Within transition-state theory on r2SCAN+rVV10, the reaction OH* + H* → H2O(g) (recombinative desorption) at two neighbouring top atoms (In-OH and In-H) on otherwise H-covered InN(0001) (H on three top atoms in four, 1.30 nm² cell) (remark: this method missed its lab check on barriers; the products lie above the transition state; the surface rearranged as it relaxed) is found to have a log10 of the rate constant in s⁻¹ at 400 °C of 4.5, a log10 of the rate constant in s⁻¹ at 550 °C of 6.2 and a log10 of the rate constant in s⁻¹ at 700 °C of 7.4.

Within ωB97M-V//ωB97X-D3(BJ), the gas-phase dissociation NbF4(NEtMe)⁺ → NbF4 + NEtMe⁺ (rearranged) (remark: not checked against measurements; the ion is at best metastable) is found to have a dissociation energy at 0 K of -0.56 eV.

Within r2SCAN on HSE06 geometries, the Ca–Cd complex (Ca$_{Ga}$–Cd$_{Ga}$) in wurtzite gallium(III) nitride (charge +1, spin 3/2, about C1 symmetry, nucleus: Ca with 4 N at 2.19 to 2.26 Å, part of the defect, 2.26 Å from the atom with the most spin) (remark: a state with opposed spins is lower; the ground state is unsure; the isotropic part lacks core polarization) is found to have a ⁴³Ca Fermi-contact hyperfine constant of -2.32 MHz and an anisotropic ⁴³Ca hyperfine constant b (A∥ = a + 2b) of -1.81 MHz.

Within RPBE on r2SCAN+rVV10 geometries, a short-circuited Pt(111)/wurtzite AlN(0001)/Pt(111) capacitor (8 cation planes thick, fcc Pt strained to fit the film, abrupt single-domain model, with 1/3 N removed and 1/3 O added for each outermost cation at its top interface, polarized toward the top interface) (remark: not checked against measurements; an electrode reconstructed; an electrode reconstructed in the reference capacitor) is found to have a top-interface n-type SBH change from its stoichiometric value of -0.72 eV.

An Al monovacancy in rhombohedral LAO (net spin 1 μB at charge 0 and 0 μB at charge -1) was studied in r²SCAN (remark: the same atoms are lower as another defect; one charge is never the lowest (negative U); the spin is unsure; this method missed its lab check), where its acceptor level (0/-) above E$_{v}$ equals 0.48 eV and its acceptor level (0/-) below E$_{c}$ equals 3.91 eV.

Within a mean-field microkinetic model on r2SCAN+rVV10//rev-vdW-DF2 (worse than guessing on published processes), thermal ALD of Ni on Ni(111) from NiCp(NO), then O3, then H2 (doses: 10 Pa for 2 s then 100 Pa for 10 s then 100 Pa for 10 s, with 5 s purges) (remark: this model missed its lab check; the model has no sink for the precursor's carbon, so any that stays limits growth; self-limited growth) is found to have a net per-cycle Ni growth at 300 °C of 4.8 atoms/nm² and a net per-cycle Ni growth at 400 °C of 4.1 atoms/nm².

A Ta atom (bonded to 5 N) of intact adsorbed Ta(NMe2)5 on clean α-Al$_{2}$O$_{3}$(0001) slab (coverage 0.73 per nm²) was studied in HSE06 ΔSCF on r2SCAN+rVV10 geometries (remark: not checked against measurements; partly dissociated, with a bond stretched by over 18%; at best metastable, as a reacted form is lower; less sure for a transition metal in a compound), where its Ta 4f7/2 core-level shift vs. Ta bonded to 5 N in gas-phase pentakis(dimethylamido)tantalum equals 1.41 eV.

gallium antimonide (GaSb) [F-43m, No. 216] (in tension along [100], other stresses relaxed) was studied in r²SCAN, where its volume strain ε$_{V}$ in tension at ε = 30% equals 15.3 % and its volume strain ε$_{V}$ in tension at ε = 32.5% equals 14.7 %.

An ordered monolayer of the sulfonic acid C18H38O3S (R-SO3H → RSO3* + ½ H2, R = octadecyl) on bare Pt(111) was studied in r2SCAN+rVV10 on rev-vdW-DF2 geometries (remark: not checked against measurements; a small difference, which magnifies errors; at one density or more, includes a rearrangement of the surface), where its reaction energy per additional molecule as coverage goes from 3.75 to 4.28 nm⁻² (negative if favourable) equals -3.3 eV and its reaction energy per additional molecule as coverage goes from 4.28 to 5.00 nm⁻² (negative if favourable) equals -1.1 eV.

Within r2SCAN on HSE06 geometries, Al on Si's site next to interstitial H in ZrSiO4 [I41/amd] (charge -1, spin 1/2, about C1 symmetry, nucleus: Si with 4 O at 1.62 to 1.63 Å, 2.98 Å from the atom with the most spin) (remark: this charge is never the stable one) is found to have a Voronoi spin population of the atom of 0.000 electrons.

The C–vacancy complex (C$_{i}$–V$_{Hf}$) in hafnium disilicide (HfSi$_{2}$) [Cmcm, No. 63] was studied in r²SCAN, where its defect relaxation volume (216-site supercell) equals -0.6 Å³, its shortest defect–Si distance equals 1.83 Å, its d(C–vac) equals 1.59 Å and its Bader charge on the C point-defect atom equals -2.66 e.

the dissociation step Mo(CO)₅(ad) → Mo(CO)₄(ad) + CO(ad) on β-Mo₂N(001) with mixed Mo/N termination was studied in harmonic transition-state theory on r2SCAN+rVV10//rev-vdW-DF2 (remark: the same calculation in rev-vdW-DF2 missed its lab check on barriers; only an estimate, as no saddle converged), where its base-10 logarithm of the forward reaction rate constant in s⁻¹ at 200 °C equals 12.1, its base-10 logarithm of the forward reaction rate constant in s⁻¹ at 300 °C equals 12.1 and its base-10 logarithm of the forward reaction rate constant in s⁻¹ at 400 °C equals 12.1.

the aqueous cleavage of the Zr-N bond of ZrF3-NH2 (a cluster model of the oxidised surface of a nitride of Zr) by F⁻ (3 further explicit waters, etchant at 1 mol/L, a path on which the metal first binds the new group) was studied in B3LYP-D4/C-PCM (remark: this method missed its lab check; the metal has fewer neighbors than in many solids, so may react far more easily than its film; the metal may hold too few waters; ωB97M-V's barriers on metals are below measured ones), where its ΔG at 25 °C from the lower to the upper of the two points defining the ωB97M-V barrier equals 57.5 kJ mol⁻¹.

Within r2SCAN+rVV10, 3-atom Ir cluster on H-passivated Si(111) with one H per surface Si atom (lowest form found, including any reaction with the surface) (remark: this method missed its lab check; it reacts with the surface, and a lower structure may well be missing) is found to have an E$_{b}$ = [n E$_{adatom}$/slab − E$_{cluster}$/slab − (n − 1) E$_{slab}$]/n of 1.08 eV.

thermal ALD of Ir on Ir(100) from Ir(MeCp)(chd), then HCOOH (doses: 10 Pa for 2 s then 100 Pa for 10 s, with 5 s purges, chd: 1,3-cyclohexadiene) was studied in a mean-field microkinetic model on RPBE//rev-vdW-DF2 (worse than guessing on published processes) (remark: this model missed its lab check; the precursor already loosens a ligand as it lands; the model has no sink for the precursor's carbon, so any that stays limits growth; self-limited growth; the cycles swing, perhaps falsely, and their mean is taken), where its net per-cycle Ir growth at 300 °C equals 0.52 atoms/nm².

Within detailed balance with unit sticking on r2SCAN+rVV10//rev-vdW-DF2, H2O adsorbed on Al-terminated Ni2Al3(10-11) (remark: the same calculation in rev-vdW-DF2 missed its lab check on binding energies) is found to have a log10 of the desorption rate constant in s⁻¹ at 200 °C of 6.8, a log10 of the desorption rate constant in s⁻¹ at 300 °C of 8.2 and a log10 of the desorption rate constant in s⁻¹ at 400 °C of 9.1.

Cr on Sn's site in rutile SnO2 [P42/mnm] (net spin 2 μB at charge +2 and 1 μB at charge +1) was studied in HSE06 + one-dimensional multiphonon theory (remark: the spin is unsure; from an extrapolated curve; other routes probably dominate; such values missed their lab check badly, and real capture can be far faster), where its electron trapping cross-section at 300 K, direct multiphonon mechanism, trap charge +2 before capture equals 3.5e-22 cm², its electron trapping cross-section at 150 K, direct multiphonon mechanism, trap charge +2 before capture equals 4.1e-23 cm², its electron trapping cross-section at 450 K, direct multiphonon mechanism, trap charge +2 before capture equals 2.3e-21 cm², its direct multiphonon rate coefficient for electron capture at T = 300 K into the defect with initial charge q = +2 equals 8.7e-15 cm³/s and its thermal activation energy of σ$_{n}$ near 300 K, electron capture at q = +2 equals 0.11 eV.

Within ωB97X-D3(BJ), the activated complex in the gas-phase protolytic reaction between CoCl$_{2}$ and HCOOH that yields Co(HCOO)Cl and HCl (quartet path) is found to have a length of the Co-Cl bond being cleaved of 2.43 Å, a MBO of the breaking Co–Cl bond of 0.44, a length of the H-O bond being cleaved of 1.60 Å, a MBO of the breaking H–O bond of 0.12, a r_Co–O (forming bond) of 1.95 Å and a Mayer bond index for the forming Co-O bond of 0.73.

In on Hf's site next to Nb on Hf's site in monoclinic HfO2 [P21/c] (charge -1, spin 1/2, about C1 symmetry, nucleus: Hf with 7 O at 2.04 to 2.24 Å, 4.05 Å from the atom with the most spin) was studied in DD-PBE0 on HSE06 geometries, where its Voronoi spin population of the atom equals 0.003 electrons.

initially bare In0.5Ga0.5As(110), after adsorbing 1.4 Cl per nm² (1.46 nm² cell) was studied in HSE06//r2SCAN+rVV10 (remark: a rebuilt layer, which a real surface needn't reach; r2SCAN+rVV10 missed its lab check on level shifts; the alloy is an ordered stand-in), where its E$_{HOMO}$ of the slab's top half (vs. vacuum level) equals -5.64 eV and its conduction band minimum of the slab's upper half relative to vacuum equals -4.14 eV.

Within LAK on r2SCAN geometries, an O atom (bonded to 2 In and 1 Ga; 3.53 Å from the defect) at an O vacancy (charge +2; the missing O was bonded to 1 In and 2 Ga; nearest metals Ga at 2.4 Å, In at 2.5 Å, Ga at 2.5 Å, In at 3.1 Å and Ga at 3.6 Å) in a-In-Ga-O (cation ratio In:Ga = 1:2) (remark: such values missed their lab check; a learned potential made the glass; includes a lasting rearrangement of the glass) is found to have a C_Q(¹⁷O) of 5.05 MHz.

Within RPBE on r2SCAN geometries, the recoil ejection of O from the surface of fluorinated anatase TiO2(001), with 4.7 terminal F per nm² (kick along the outward normal to the O atom, which has 2 O-Ti bonds to the surface and lies 0.91 Å below the highest atom, 1.28 nm² cell at 0 K) (remark: not checked against measurements) is found to have an unrelaxed binding energy of O (cost of removal as a neutral atom, all atoms fixed) of 8.34 eV.

Within r2SCAN on r2SCAN+rVV10 geometries, intact adsorbed PCl3 on Ru(0001) surface with a monolayer of hydrogen adsorbed at fcc hollow sites (coverage 0.99 per nm²) is found to have a post-adsorption work function φ of 4.82 eV.

GaN (wurtzite), Zn content 8.33% and Si content 8.33% of cation sites ((0001) film at -2% biaxial strain, one quasi-random Ga40Zn4Si4N48 cell, uniform polarization reversal through the layered hexagonal structure) was studied in r2SCAN+rVV10 (remark: this method missed its lab check; real films switch at far lower fields), where its ideal coercive field from the steepest point of the switching energy profile, forward equals 52.3 MV/cm and its backward-switching intrinsic E$_{c}$, from the steepest gradient of the energy–polarization path equals 53.0 MV/cm.

An In atom (bonded to 6 O; 3.92 Å from the defect) at interstitial H (charge -1; as a hydroxyl; nearest metals Ga at 2.3 Å, In at 2.6 Å, In at 2.7 Å, Ga at 2.7 Å and Ga at 2.7 Å) in amorphous In-Ga oxide (In:Ga = 1:1) was studied in r²SCAN (remark: such values missed their lab check, which had only other elements; a learned potential made the glass; metals trap two of the electrons, and in HSE06 such forms are almost never as stable as charge +1; includes a lasting rearrangement of the glass), where its ¹¹⁵In quadrupolar coupling constant C_Q equals 129 MHz and its electric field gradient asymmetry parameter equals 0.30.

F on C's site next to Si on C's site in 4H-SiC [P63mc] (4H polytype, charge 0, spin 1/2, on the quasi-cubic site of C and the quasi-cubic site of C, about C1 symmetry, nucleus: Si with 4 C at 1.85 to 1.90 Å, 2.97 Å from the atom with the most spin) was studied in HSE (remark: the isotropic part lacks core polarization), where its ²⁹Si isotropic hyperfine coupling constant equals -24.5 MHz and its anisotropic HF interaction constant b for ²⁹Si (defined by A∥ = a + 2b) equals -1.06 MHz.

A Ga atom (neighbours O at 1.81, 1.83 and 1.85 Å; H at 1.67 Å; nearest metal Ga at 2.83 Å; 1.67 Å from the defect) at an O vacancy holding two H (charge +2; as one H on metal and a hydroxyl; the missing O was bonded to 3 Ga; nearest metals Ga at 1.8 Å, Ga at 1.8 Å, Ga at 2.5 Å, Ga at 3.3 Å and Ga at 3.4 Å) in a-Ga-Zn-O (cation ratio Ga:Zn = 5:1) was studied in r²SCAN (remark: not checked against measurements; a learned potential made the glass; without the cell's charged background, about 0.2 eV higher per unit of positive charge; with the core hole its sign may differ), where its initial-state ΔBE(Ga 1s) vs. the Ga mean in the defect-free film equals 0.94 eV and its initial-state Ga 1s core-level binding energy shift relative to the same atom in the defect-free structure equals 0.86 eV.

An O atom (bonded to 4 Zn; 3.40 Å from the defect) at interstitial H (charge -1; as a hydroxyl; nearest metals In at 2.5 Å, Zn at 2.5 Å, Zn at 2.6 Å, Zn at 2.6 Å and Zn at 2.7 Å) in a-In-Zn-O (cation ratio In:Zn = 1:3) was studied in HSE06 on r2SCAN geometries (remark: such values missed their lab check; a learned potential made the glass; it may ionize in a larger cell; metals trap two of the electrons, and in HSE06 such forms are almost never as stable as charge +1; includes a lasting rearrangement of the glass), where its C_Q(¹⁷O) equals 1.60 MHz.

The B–Cu complex (B$_{Si}$–Cu$_{i}$) in alpha-quartz silicon dioxide [P3$_{2}$21, No. 154] (net spin 1 μB at charge +1 and 0 μB at charge 0) was studied in HSE, where its ΔQ (+1/0) equals 5.17 amu^½ Å and its peak atomic displacement for the +1/0 charge-state pair equals 0.50 Å.

gaseous Ru(PF3)2 (name: bis(trifluorophosphine)ruthenium) was studied in G0W0@ωB97X-D3(BJ)//ωB97X-D3(BJ) (remark: not checked against measurements; a ground state's spin is unsure), where its ionisation energy of occupied level 7, counted from the highest, degenerate levels grouped equals 13.5 eV, its ionisation energy of occupied level 8, counted from the highest, degenerate levels grouped equals 13.5 eV, its ionisation energy of occupied level 9, counted from the highest, degenerate levels grouped equals 15.4 eV, its ionisation energy of occupied level 10, counted from the highest, degenerate levels grouped equals 15.8 eV, its ionisation energy of occupied level 11, counted from the highest, degenerate levels grouped equals 17.0 eV and its ionisation energy of occupied level 12, counted from the highest, degenerate levels grouped equals 18.2 eV.

Within harmonic transition-state theory on r2SCAN+rVV10//rev-vdW-DF2, the reaction Rh(CH2CHCHCH2)(Cp)* + H* → Rh(CH2CHCHCH2)* + CpH* on Rh(111) (remark: the same calculation in rev-vdW-DF2 missed its lab check on barriers; an adsorbate's ring lies on the surface, and has nearly left its metal; the saddle is only one stage's, and another may be higher; a lower path, on which other bonds change too, may exist; DFT didn't follow the whole path; the slab's lower magnetic state isn't used) is found to have a common logarithm of the rate constant of the forward reaction in s⁻¹ per site, at 200 °C and unit coverages of -5.4, a common logarithm of the rate constant of the forward reaction in s⁻¹ per site, at 300 °C and unit coverages of -2.3 and a common logarithm of the rate constant of the forward reaction in s⁻¹ per site, at 400 °C and unit coverages of -0.1.

hydrogen interstitial defect in amorphous In-Ga-Zn oxide of metal composition In:Ga:Zn = 1:3:2 was studied in HSE06 (relaxed in HSE06) (remark: a learned potential made the glass; the activation energy is too high, to judge by measurements), where its standard deviation among samples of the long-range migration barrier measured from the deepest site, charge +1 equals 0.15 eV.